Simulation summary

gas-phase reaction Al(N(CH3)2)2(iPr-amd) → Al(CH3CH(CH3)NC(CH2)NCH(CH3)CH3)(N(CH3)2) + HN(CH3)2, iPr-amd: N,N'-diisopropylacetamidinate / optB88-vdW//PBE0-D3(BJ) (remark: not checked against measurements) / ΔH_298K of reaction: 230.0 kJ/mol
face-centered cubic Rh / LAK (remark: not checked against measurements) / resistivity–mean free path product, constant-λ approximation: 3.20 ×10⁻¹⁶ Ω m²
the gas-phase ion-pair formation e⁻ + GeCl2(OiPr) → GeCl2⁻ + OiPr⁺ (rearranged) + e⁻ / B2GP-PLYP-D3(BJ)//ωB97X-D3(BJ) (remark: not checked against measurements) / Eth (thermochemical, 0 K): 6.05 eV
amorphous InGaZnO4, O atom (bonded to 3 In and 1 Zn; 3.17 Å from the defect) at an O vacancy (charge 0; the missing O was bonded to 1 In and 2 Ga; nearest metals Ga at 1.9 Å, In at 2.2 Å, Ga at 3.0 Å, In at 3.0 Å and Zn at 3.5 Å) / r2SCAN (remark: not checked against measurements; a learned potential made the glass; includes a lasting rearrangement of the glass; with the core hole its sign may differ) / O 1s BE shift (initial state only) vs. mean O BE of the defect-free film: 0.20 eV / O 1s binding energy shift without final-state effects, relative to the same atom in the absence of the defect: -0.06 eV
gas-phase dissociative ionization e⁻ + SiMe3(CH2Ph) → SiMe2(CH2Ph) + CH3⁺ + 2 e⁻ / r2SCAN-D4//ωB97X-D3(BJ) (remark: not checked against measurements) / Eth (thermochemical, 0 K): 13.75 eV
gas-phase ion-pair formation e⁻ + GaF3(thf) → GaF3⁻ + THF⁺ + e⁻, thf: tetrahydrofuran / B2GP-PLYP-D3(BJ)//ωB97X-D3(BJ) (remark: not checked against measurements) / Eth (thermochemical, 0 K): 9.01 eV
P + Os system (two neutral atoms in free space), lowest state found, positive when the dipole vector (− to +) points toward Os / scalar-relativistic r2SCAN / dipole moment at R = 1.2 Å: -1.47 D / dipole moment at R = 1.3 Å: -0.89 D / dipole moment at R = 1.4 Å: -0.50 D / dipole moment at R = 1.5 Å: -0.13 D / dipole moment at R = 1.6 Å: 0.13 D / dipole moment at R = 1.8 Å: 0.45 D
pseudomorphic Zn on single-layer MoS2, 1 ML thick / r2SCAN+rVV10 / workfunction: 4.06 eV / shortest distance between the first layer and substrate S atoms: 2.62 angstrom / net Bader charge per atom of the first layer: 0.11 e / unsigned Hirshfeld spin moment per atom in the outermost layer: 0.00 μ_B
quartz (SiO2) in P3221, O_i–Ge_Si, charge -1, spin 1/2, about C1 symmetry, nucleus: Si with 4 O at 1.60 to 1.62 Å, 4.25 Å from the atom with the most spin / DD-PBE0 on HSE06 geometries / integrated spin magnetization in the atom's Voronoi volume: -0.001 electrons
gaseous RuH4, name: ruthenium tetrahydride / ωB97M-V//ωB97X-D3(BJ) / contribution of ruthenium 4d atomic orbitals to the molecular orbital that loses an electron on vertical ionization: 100 % / rms radius of the hole orbital for vertical ionization: 1.0 angstrom
single Mo adatom on the W(110) surface whose outermost layer is one-quarter Pd / transition-state theory on RPBE with r2SCAN+rVV10's prefactor (remark: not checked against measurements; the added element's arrangement is assumed; the prefactor is assumed, and may be tenfold off) / Γex per path for adatom exchange with a surface atom at 25 °C: 0.0031 s⁻¹ / Γex per path for adatom exchange with a surface atom at 100 °C: 3.2 s⁻¹ / Γex per path for adatom exchange with a surface atom at 250 °C: 9000 s⁻¹ / Γex per path for adatom exchange with a surface atom at 400 °C: 730000 s⁻¹
pristine Co(0001), C atom (bonded to 3 H and N; one of 4 alike) of intact adsorbed SiMe2(NMe2)2, coverage 1.19 × 10¹⁴ cm⁻² / r2SCAN+rVV10 / minimum bond distance r_min(C–H): 1.09 angstrom / length of the longest carbon–hydrogen bond: 1.10 angstrom / d(C–N): 1.48 angstrom / vertical offset Δz from the highest non-H atom of the pre-adsorption surface: 2.9 angstrom
OH-terminated amorphous HfO2 (6.7 OH nm⁻²), reaction O-H* + WCl5 → O-WCl4* + HCl, cell footprint 1.19 nm² / r2SCAN+rVV10 (remark: one patch of a glass that a learned potential made; other bonds change too; the saddle may be that of another motion) / dTS(H–Cl) of the bond formed in the reaction: 1.30 angstrom / dTS(W–O) of the bond formed in the reaction: 1.72 angstrom / dTS(O–H) of the bond cleaved in the reaction: 2.57 angstrom / lower bound on ν_imag of the transition state: 128 1/cm
electron-induced loss of a singly charged chlorine cation from gas-phase ReO2Cl leaving neutral ReO2 and 2 free electrons / B2GP-PLYP-D3(BJ)//ωB97X-D3(BJ) (remark: not checked against measurements) / Eth (thermochemical, 0 K): 17.83 eV
the gas-phase ion-pair formation e⁻ + ZnMe(OH) → Zn(OH)⁻ + CH3⁺ + e⁻ / ωB97M-V//ωB97X-D3(BJ) (remark: not checked against measurements) / Eth (thermochemical, 0 K): 11.44 eV
CsCl-type NiAl(110) / 4 atomic planes of bcc Mo(110) / CsCl-type NiAl(110) junction, layers given from bottom to top, coincidence supercell of 4:6:4 surface cells, strain ≤ 2.5%, close-packed directions rotated by 16° then 16° from one crystal to the next / PBEsol (remark: the same calculation in r2SCAN missed its lab check; an idealized interface) / Wad of the Mo/upper NiAl interface: 3.92 J/m²
N vacancy near the interface of SiO2 on Si3N4, a-Si3N4 side, 6.2 Å from interface 2, site with 3 Si nearest neighbors / HSE06 (remark: one site in one model; a metastable level; this method missed its lab check; includes rebonding) / energy of the vertical -2 → -1 charge transition level measured from the valence band edge of amorphous Si3N4: 1.44 eV / structural relaxation energy after vertical charging, q = -2 to q = -1: 1.84 eV / offset ΔQ of the potential energy minima in the configuration coordinate diagram, -1/-2: 13.2 amu^½ Å
Mn_5 on single-layer MoS2, putative global minimum, unreacted with the surface / rev-vdW-DF2 (remark: the same calculation in r2SCAN+rVV10 missed its lab check; rests on an intact structure that is metastable against reacting with the surface) / E_(N−1) + E1 − EN (adsorbed clusters and isolated adatom): 1.31 eV / reaction energy for dissociation into adsorbed fragments of 3 and 2 atoms: 1.94 eV
amorphous Si3N4 with 4.3 NH2 and 4.3 NH per nm², reaction RuCpEt(CO)2 → Ru(C5H5)Et(CO)* + CO (RuCpEt(CO)2 = dicarbonyl(cyclopentadienyl)(ethyl)ruthenium) at a full inhibitor layer of acetic acid (bound by AcOH + NH2* → C2H3O2* + NH3; 4.3 per nm²), less one molecule per cell,, 1.16 nm² cell / r2SCAN+rVV10 (remark: an unconfirmed saddle; one patch of a glass that a learned potential made; the slab has a lower form) / Bader net atomic charge of the reacting N at the saddle point: -1.91 e / Bader net atomic charge of the reacting Ru at the saddle point: 0.81 e / Bader net atomic charge of the reacting C at the saddle point: 1.09 e
gadolinium-doped wurtzite AlN (4.17% of cation sites), no applied stress, one SQS realization with cell contents Al46Gd2N48, uniformly poled (one domain) / PBEsol (remark: not checked against measurements) / elastic tensor component C11: 353 GPa / elastic tensor component C12: 134 GPa / elastic tensor component C13: 110 GPa / elastic tensor component C33: 329 GPa / elastic tensor component C44: 103 GPa
gas-phase ion-pair formation e⁻ + GaMe(iBu) → Ga(iBu)⁺ + CH3⁻ + e⁻ / B2GP-PLYP-D3(BJ)//ωB97X-D3(BJ) (remark: not checked against measurements) / Eth (thermochemical, 0 K): 8.64 eV
beta-Ga2O3 in C2/m, Ag on Ga's site, on the Ga site with 6 O neighbours at a mean 2.00 Å, net spin 2 μB at charge 0 and 1 μB at charge -1 / DD-r2SCAN / generalized coordinate change ΔQ, charge states 0/-1: 2.05 amu^½ Å / largest shift in atomic position between the relaxed 0 and -1 charge states: 0.26 angstrom
lone W ad-atom on Pd(111) / PBEsol (remark: the same calculation in r2SCAN+rVV10 missed its lab check on barriers) / adatom migration barrier for hopping in the most favourable direction: 0.060 eV
amorphous mixed oxide of indium, gallium and zinc in the atomic proportions 2:1:2, In atom (bonded to 5 O; 3.32 Å from the defect) at interstitial H (charge -1; as H on metal; nearest metals In at 1.9 Å, In at 2.0 Å, Zn at 3.1 Å, Zn at 3.2 Å and In at 3.3 Å) / r2SCAN (remark: not checked against measurements; a learned potential made the glass; the structure isn't a minimum in HSE06; usually not the lowest form at this charge; without the cell's charged background, about 0.2 eV higher per unit of positive charge; with the core hole its sign may differ) / In 1s BE shift (initial state only) vs. mean In BE of the defect-free film: 0.06 eV / In 1s binding energy shift without final-state effects, relative to the same atom in the absence of the defect: 0.06 eV
monoclinic Hf0.5Zr0.5O2, space group P21/c, with C substituted on 6.25% of the cation sublattice, σ = 0, single SQS configuration, Hf15Zr15C2O64 / r2SCAN+rVV10 (remark: not checked against measurements) / calculated energy band gap (counting any defect levels): 4.37 eV
amorphous Si28B6P4O75 (BPSG, 3 B : 2 P : 14 Si), reaction Si-O + HF → Si-F + H-O of one molecule with one Si-O bond, scission of a representative 1.62 Å bond, with 4 O around the attacked silicon and 2 Si subtending 143° at the leaving oxygen / r2SCAN+rVV10 (remark: barely checked against measurements; the glass is a bond-switching model; probably about 0.2 eV too low, to judge by coupled cluster on molecules; the highest of 2 saddles) / transition-state energy relative to the gas-phase molecule and pristine glass: 0.94 eV / E_act with respect to the molecule's most favorable state next to the bond: 1.26 eV
adsorbed Ru(CH3NC(CH2)NCH3) on Ru(10-11) / rev-vdW-DF2 / d_min(Ru_ads-Ru_surf): 2.41 angstrom / d(C_ads–Ru_surf), shortest: 2.21 angstrom / d(N_ads–Ru_surf), shortest: 2.10 angstrom / d_C–C of the adsorbed species: 1.43 angstrom / Ru–N bond length in the adsorbate: 2.01 angstrom / maximum C-N bond length within the adsorbate: 1.48 angstrom
the reaction Al(N(CH3)2)(C2H5)* → Al(N(CH3)2)* + C2H5* on Al-terminated Al3Ti(110) / r2SCAN+rVV10//rev-vdW-DF2 (remark: this method puts whole depositions too far uphill) / surface reaction energy ΔE, each adsorbate in its own cell: 1.02 eV
aqueous In-N scission with HBr as the etching species (In(OH)2(H2O)-NH2 cluster for InN), 1 M pre-complexed etchant, +3 explicit H2O, new metal-ligand bond forms first / LC-ωPBE-D3(BJ)/SMD//B3LYP-D4 (remark: this method missed its lab check; includes the metal's uptake of water; the metal may hold too few waters) / complexation free energy at 25 °C (reactant complex minus separated reactants): -48.1 kJ/mol / Gibbs free energy of the first transition state (In-Br bond formation) relative to the separated reactants at 25 °C: -38.7 kJ/mol / G(intermediate) − G(separated reactants) at 25 °C (bond intact, new non-aqua ligand on the metal): -65.7 kJ/mol / G(TS2) − G(separated reactants) for the In–N bond-breaking step at 25 °C: -21.9 kJ/mol / ΔG of the product complex vs. separated reactants (25 °C): -50.6 kJ/mol
*IrF2 → *IrF + *F on the Al/Ir-terminated IrAl(110) facet / harmonic transition-state theory on RPBE//rev-vdW-DF2 (remark: the surface itself rearranges) / log10(k1/s⁻¹), forward step, T = 200 °C: 8.2 / log10(k1/s⁻¹), forward step, T = 300 °C: 9.1 / log10(k1/s⁻¹), forward step, T = 400 °C: 9.7 / log10 of the backward rate constant in site⁻¹ s⁻¹ at 300 °C and unit coverages: 2.4
adsorbed MoO2Cl2 on bare Al(111), coverage 0.91 × 10¹⁴ cm⁻², molecular state / vdW-DF2 (remark: the same calculation in r2SCAN+rVV10 missed its lab check; the slab relaxes otherwise than in r2SCAN+rVV10; partly dissociated, with a bond stretched by over 18%; at best metastable, as a reacted form is lower in r2SCAN+rVV10) / adsorption energy (negative if bound): -2.96 eV
GaAl7N8 in Cm, H on N's site, an ordered alloy, on the 4b site with 3 Al + 1 Ga neighbours at a mean 1.90 Å / G₀W₀@r2SCAN + r2SCAN relaxation energies (remark: the host's gap may be too narrow; not converged with the cell's size; not checked against measurements) / (2+/0) transition level above the valence band: 3.22 eV / (0/−) acceptor level above the valence band: 4.91 eV